[HISS] ordered LaAl0.25Ga0.75O3 (P-1, no. 2) (remark: doubtful: this method may have relaxed the cell to another structure than the given one): excess enthalpy over a mechanical mixture of Pnma LaGaO3 and Pnma LaAlO3 = 4.610 meV per atom